Q: What does PBE+D3(BJ) give for W4S3Se5 in P3m1 (P3m1 configuration, 10% heteroatomic pairs)?
A: The energy relative to the P3m1 order with 30% unlike pairs is 3.414 meV/atom.